With r2SCAN meta-GGA, we obtain for Pd2SnP (Pnma) a bandwidth of hyperbolic dispersion of 0.00 eV and an avg. Im ε$_{inter}$ for λ from 800 to 2500 nm of 39.

Calculations on Na3AsS4 (I-43m) with r2SCAN meta-GGA yield a VB1–VB2 splitting of 0.00 eV.

With r2SCAN meta-GGA, we obtain for LaRuB4 (Pbam) a σ$_{abs}$/V for a small spherical nanoparticle in water at λ = 400–700 nm of 9.5 μm²/μm³ and a σ$_{abs}$/V for a small spherical nanoparticle in water at λ = 700–1350 nm of 4.5 μm²/μm³.

With r2SCAN+rVV10, we obtain for Cs2GeTe3 (C2/m) an average Bader volume of Cs of 41.5 Å³, an average Bader volume of Ge of 20.6 Å³ and an average Bader volume of Te of 53.4 Å³.

With GW (G₀W₀@r2SCAN), we obtain for tetragonal Al$_2$TeSe$_4$ (I4/m, No. 87) a calculated E$_g$ (direct) of 2.89 eV, a Z$_{VBM}$ of 0.77, a QP weight at the CBM of 0.78, a calculated E$_g$^SOC of 2.42 eV and a calculated minimum vertical band gap in the presence of SOC of 2.78 eV.

Calculations on Ti2AsSe6 (C2/m) with r2SCAN+rVV10 yield a K$_0$ of 35 GPa.

Calculations on orthorhombic Ca$_2$GeP$_2$ (Cmc2$_1$, No. 36) with r2SCAN meta-GGA yield a V/N of 22.5 Å3/atom.

With r2SCAN+U+rVV10, we obtain for rhombohedral sodium thallium manganese chloride Na$_3$Tl$_3$MnCl$_8$ (R-3m, No. 166) a number of electrons in occupied 6s states per Tl atom of 1.9, an occupied Tl 6s band center relative to the valence band maximum of -3.19 eV, a number of electrons in occupied 6p states per Tl atom of 0.8, a number of electrons in occupied 3d states per Mn atom of 5.2, an occupied Mn 3d band center relative to the valence band maximum of -2.58 eV and a number of electrons in occupied 3p states per Cl atom of 5.6.